body-centered cubic Li, r2SCAN-relaxed structure / r²SCAN / product ρλ of resistivity and mean free path (constant mean free path): 9.67 ×10⁻¹⁶ Ω m²
unimolecular decomposition of isolated CuCl⁺ to Cu and Cl⁺ / ωB97M-V//ωB97X-D3(BJ) (remark: not checked against measurements) / dissociation energy at 0 K: 6.74 eV
low-density amorphous InGaZnO₄ (4.75 g/cm³), O atom (neighbours Ga at 1.82 Å (which has 3 O), Zn at 1.96 Å (4 O), In at 2.06 Å (4 O); 2.75 Å from the defect) at an O vacancy holding one H (charge 0; as H on metal; the missing O was bonded to 2 In and 1 Ga; nearest metals Ga at 1.8 Å, In at 2.2 Å, In at 2.4 Å, Ga at 3.3 Å and Zn at 3.3 Å) / r²SCAN (remark: not checked against measurements; a learned potential made the glass; it may ionize in a larger cell; this form is never the stable one in HSE06) / isotropic ¹⁷O hyperfine coupling: -66.6 MHz / principal ¹⁷O hyperfine value (smallest in size): -60.3 MHz / principal ¹⁷O hyperfine value (middle in size): -61.0 MHz / principal ¹⁷O hyperfine value (largest in size): -78.6 MHz
gas-phase dissociative ionization e⁻ + B(tBu)Cl2 → BCl2⁺ + tBu + 2 e⁻ / B2GP-PLYP-D3(BJ)//ωB97X-D3(BJ) (remark: not checked against measurements) / thermochemical threshold energy at 0 K: 11.37 eV
isolated neutral Cr–Pb atom pair, lowest-lying state found, central collision (b = 0), energy in the centre-of-mass frame / scalar-relativistic LDA (remark: not checked against measurements; lacks spin-orbit coupling, which matters here) / distance of closest approach (at 1 eV): 1.974 Å / distance of closest approach (at 3 eV): 1.864 Å / distance of closest approach (at 10 eV): 1.668 Å / distance of closest approach (at 30 eV): 1.437 Å / distance of closest approach (at 100 eV): 1.152 Å
Al₃Pd₂ in P3̄m1, hop of a host Al atom into an adjacent Al vacancy, Al(1a) → Al(2d) jump, d = 3.05 Å, fractional displacement (0.33, 0.67, -0.35) / PBEsol + a wind-force scattering model (remark: the same calculation in r2SCAN missed its lab check; its sign is often wrong in transition metals) / electron-wind coefficient K, the wind's effective charge times the resistivity (negative if pushed along the electron flow) (current along the jump): -80 μΩ cm
the gas-phase dissociation BO(OH) → B(OH) + O / r²SCAN-D4//ωB97X-D3(BJ) (remark: not checked against measurements) / bond dissociation energy at 0 K: 7.86 eV
gas-phase reaction CuF2 → CuF + F / ωB97M(2)//PBE0-D3(BJ) / bond dissociation enthalpy at 298 K: 333.0 kJ/mol
thermal ALD of Al3Sc on Al/Sc-terminated Al3Sc(111) from ScCp3, then AlI3, then H2, doses: 10 Pa for 2 s then 100 Pa for 10 s then 100 Pa for 10 s, with 5 s purges / a mean-field microkinetic model on RPBE//rev-vdW-DF2 (worse than guessing on published processes) (remark: this model missed its lab check; the precursor already loosens a ligand as it lands; the model has no sink for the precursor's carbon, so any that stays limits growth; no growth of Al3Sc; that may be false, as this functional puts deposition too far uphill) / net Al growth per cycle (100 °C): -0.12 atoms/nm² / net Sc growth per cycle (100 °C): -0.038 atoms/nm² / net Al growth per cycle (200 °C): -0.24 atoms/nm² / net Sc growth per cycle (200 °C): -0.080 atoms/nm²
(Zn, Zr)-codoped w-AlN with Zn on 8.33% and Zr on 8.33% of cation sites, (0001) thin film under +1% biaxial strain, one quasirandom Al₄₀Zn₄Zr₄N₄₈ supercell / PBEsol (remark: not checked against measurements) / lattice constant a: 3.203 Å / lattice constant c: 4.975 Å
zinc-blende AlSb, substitutional C on the Al site, net charge +1 e / HSE06 / on-site force constant of C (in any direction): 10.4 eV/Å²
Al₃Ni₂ in P3̄m1, Al-site vacancy / RPBE + transition-state theory with r²SCAN vibrations (remark: the same calculation in r2SCAN missed its lab check on diffusion in compounds) / log10 of the defect's own diffusion coefficient in cm²/s at 300 °C (along c): -9.5
the gas-phase dissociation nBuOH⁺ (rearranged) → CH3CH2CH2CHOH + H⁺, parent molecule: 1-butanol / ωB97M-V//ωB97X-D3(BJ) (remark: not checked against measurements) / dissociation energy at 0 K: 8.03 eV
amorphous indium gallium zinc oxide with an atomic ratio of In:Ga:Zn = 2:2:1, O atom (bonded to 1 In and 2 Ga; 3.54 Å from the defect) at interstitial H (charge -1; as a hydroxyl; nearest metals Ga at 2.4 Å, In at 2.4 Å, Zn at 2.5 Å, Zn at 2.7 Å and In at 3.1 Å) / r²SCAN (remark: such values missed their lab check; a learned potential made the glass; metals trap two of the electrons, and in HSE06 such forms are almost never as stable as charge +1; includes a lasting rearrangement of the glass) / quadrupole coupling C_Q of ¹⁷O: 5.50 MHz / field-gradient asymmetry η: 0.11
gas-phase reaction BMe2(vinyl) → BMe2 + vinyl / PBE0-D3(BJ) / B-C distance to the leaving ligand in the reactant: 1.558 Å / total Wiberg-Mayer bond order to the leaving ligand: 1.03 / relaxed force constant of the bond that breaks: 389 N/m / Bader charge on the leaving ligand in the reactant: -0.68 e / electronic dissociation energy to unrelaxed fragments: 511 kJ/mol
gas-phase abstraction Rh(acac)(cod) + H → Rh(cyclo[CH2CH2CHCHCH2CHCHCH])(acac) + H2, acac: acetylacetonate, cod: 1,5-cyclooctadiene / PBE0-D3(BJ)//ωB97X-D3(BJ) (remark: the same calculation in ωB97M-V missed its lab check on activation energies) / activation enthalpy at 298 K (from separated reactants, doublet path): 1.1 kJ/mol
AlMe2Cl adsorbed on Si(111) with one F on each top Si atom, non-dissociative adsorption, θ = 0.87 nm⁻² / RPBE-D3//r²SCAN+rVV10 (remark: not checked against measurements; an idealized termination; counts from the monomer, though the vapour can be largely dimers; at best metastable, as a reacted form is lower in r2SCAN+rVV10) / adsorption energy (negative if bound): -0.24 eV
bcc W(100) roughened by a half-monolayer strip of its own atoms between two straight steps, step-step distance approx. 12.7 Å, in-plane cell area 80 Å² / LAK + Boltzmann transport (remark: the same calculation in r2SCAN missed its lab check; the bare face reconstructs in this cell) / diffuseness 1 - p of electron scattering (share of drift momentum lost, 0 if specular): 0.757 / added resistivity times thickness per surface of a thick film (averaged over current directions): 17.35 μΩ cm nm / added resistivity times thickness per surface of a thick film (current along [001], parallel to the steps): 16.92 μΩ cm nm / added resistivity times thickness per surface of a thick film (current along [010], across the steps): 17.79 μΩ cm nm
Ti(NH₂)(HI) adsorbed on the N/Ti termination of TiN(100) / rev-vdW-DF2 (remark: this method missed its lab check; some starts fell apart, so it may be short-lived) / formation energy (against Ti(s), HI(g), NH3(g) and H2(g)): -0.60 eV
H-capped InP(001)-2×2, reaction Zn(CH3)2(g) + H* → ZnCH3* + CH4(g) (exchange with a surface group; the molecule's C atom bonds to the surface group's H atom, and the rest of the molecule stays on the surface) at a surface P atom, 1 H/dimer, cell area 1.39 nm² / r²SCAN+rVV10 (remark: not checked against measurements) / adsorption energy before reaction (negative if bound): -0.63 eV / reaction energy (from the separated reactants to the separated products): -1.18 eV / reaction energy (from the separated reactants to the adsorbed products, before desorption): -1.41 eV / desorption energy of the gaseous product: 0.23 eV
Y-substituted wurtzite Al₀.₆₇Sc₀.₃₃N (8.33% cation-site substitution), (0001)-oriented film at -2% epitaxial strain, biaxial, one Al₂₈Sc₁₆Y₄N₄₈ special quasirandom structure, uniform switching through the hexagonal layered (h-BN-type) phase / r²SCAN (remark: the same calculation in r2SCAN+rVV10 missed its lab check; real films switch at far lower fields) / intrinsic coercive field from the path's steepest slope (forward): 36.8 MV/cm / intrinsic coercive field from the path's steepest slope (backward): 35.6 MV/cm
Ru(0001) (clean surface), reaction CoCp(CO)2 → C7H4CoO2* + H* (by C-H scission; CoCp(CO)2 = dicarbonyl(cyclopentadienyl)cobalt) at a full inhibitor layer of butanethiol (bound by BuSH → C4H9S* + ½ H2; 5.7 per nm²), 1.57 nm² supercell, gas pressure 10 Pa / transition-state theory on optB88-vdW//r²SCAN+rVV10 (remark: not checked against measurements; a higher saddle may lie on the way; an unconfirmed saddle; the inhibitors move aside, over an unknown barrier; with estimated vibrations) / log10 of the rate constant of the reaction from the adsorbed state in s⁻¹ (250 °C): -18.7
cubic In₂O₃, substitutional Hf on the In site, indium site of C2 point symmetry, charge q = +1, scattering from mobile carriers omitted, [defect] = 1 × 10²⁶ m⁻³ / r²SCAN + T-matrix and Boltzmann transport (remark: this method missed its lab check on dopants that give free carriers; the defect's scattering is probably a little low) / lattice thermal conductivity at 200 K: 21.7 W/(m K) / lattice thermal conductivity at 400 K: 9.36 W/(m K) / lattice thermal conductivity at 600 K: 6.22 W/(m K)
the reaction Zn(C2H5)F* → ZnF* + C2H5* on Rh(111) / harmonic transition-state theory on RPBE//rev-vdW-DF2 (remark: the saddle is mainly another motion than the bond's breaking) / log10 of the forward rate constant in s⁻¹ (200 °C): 8.9 / log10 of the forward rate constant in s⁻¹ (300 °C): 9.5 / log10 of the forward rate constant in s⁻¹ (400 °C): 9.9 / log10 of the backward rate constant in s⁻¹ (300 °C, per site at unit coverages): 4.3 / log10 of the reaction probability per collision from the gas (300 °C): -4.0
amorphous SiO₂ with 4.1 OH/nm², reaction C3H9Si* + NH3 → C3H11NSi + H* at a full inhibitor layer of (dimethylamino)trimethylsilane (bound by SiMe3(NMe2) + H* → SiC3H9* + C2H7N; 2.8 per nm²), A = 1.45 nm² per cell / optB88-vdW//r²SCAN+rVV10 (remark: r2SCAN+rVV10 missed its lab check on layers' densities and losses; one patch of a glass that a learned potential made; the slab has a lower form) / activation barrier (from the adsorbed state): 1.28 eV / transition-state energy (relative to the separated reactants): 0.89 eV / reaction energy (from the separated reactants to the adsorbed products): 0.25 eV / reaction energy (from the separated reactants to the separated products): 1.29 eV / desorption energy of the gaseous product: 1.04 eV
(110) surface of molybdenum with a 2×1 superstructure of oxygen in threefold hollows at half-monolayer coverage, surface Mo atom (bonded to 2 O and 10 Mo, and to O of the adsorbate; 1.1 Å below the adsorbate-free surface's top heavy atom) beside intact adsorbed acetic acid, adsorbed at a surface density of 0.89 × 10¹⁴ per cm² / r²SCAN ΔSCF on r²SCAN+rVV10 geometries / core-level Mo 3d5/2 binding energy (from the Fermi level, calibrated to one measured line): 228.41 eV / core-level Mo 3d5/2 binding-energy shift (relative to the substrate's own line): 0.51 eV / initial-state part of the Mo 3d5/2 shift (relative to the substrate's own line): 0.60 eV / final-state (screening) part of the Mo 3d5/2 shift (relative to the substrate's own line): -0.09 eV
ZrCl₄ on bare wurtzite-structured ZnO(101̄0), non-dissociative adsorption, θ = 0.75 nm⁻² / r²SCAN+rVV10 (remark: not checked against measurements) / adsorption energy (negative if bound): -4.12 eV
loss of one CH₃N(CH₃)CH₂CHN(CH₃)CH₃ ligand from Ni(CH₃N(CH₃)CH₂CHN(CH₃)CH₃)Cl₂* to form NiCl₂* and CH₃N(CH₃)CH₂CHN(CH₃)CH₃* on silicon-terminated NiSi₂(111) / r²SCAN+rVV10//rev-vdW-DF2 (remark: this method puts whole depositions too far uphill) / reaction energy (each species adsorbed separately): -1.07 eV
CaGe in Cmcm, r2SCAN structure, axes c < a < b / LAK + Boltzmann transport with a constant mean free path (remark: the same calculation in r2SCAN missed its lab check; the mean Hall coefficient's sign depends on the scattering that is assumed; so anisotropic that a polycrystal's value can lie far from the mean) / ordinary weak-field Hall coefficient at 295 K (negative if electron-like) (field along a): -13.2 ×10⁻¹⁰ m³/C / ordinary weak-field Hall coefficient at 295 K (negative if electron-like) (field along b): 8.18 ×10⁻¹⁰ m³/C / ordinary weak-field Hall coefficient at 295 K (negative if electron-like) (field along c): -4.12 ×10⁻¹⁰ m³/C / ordinary weak-field Hall coefficient at 295 K (negative if electron-like) (averaged over directions): -3.05 ×10⁻¹⁰ m³/C
oxygen vacancy in amorphous Ga–Zn–O (Ga:Zn = 2:1), mean across sites / HSE06 (remark: a learned potential made the glass; probably too shallow; leaves out levels buried in the valence band, so may be too shallow) / filled Kohn-Sham defect level relative to the conduction band minimum (charge 0): -2.36 eV
interstitial H near the interface of amorphous Al2O3 on β-Ga2O3(-201), 1.2 Å into the amorphous Al2O3 from interface 2, bonded to 1 O at charge +1, bonded to 1 Ga at charge -1 / HSE06 (remark: one site in one model; this method missed its lab check; includes rebonding) / mass-weighted displacement ΔQ between the charge states (+1/-1): 6.3 amu^½ Å
gas-phase protolysis Ni(CH2CHCH2)Cp + CH3OH → Ni(CH2CHCH2)(CH3O) + CpH / PW6B95-D3(BJ)//ωB97X-D3(BJ) (remark: the same calculation in ωB97M-V missed its lab check on transition metals' reaction enthalpies) / reaction enthalpy at 298 K: 137.4 kJ/mol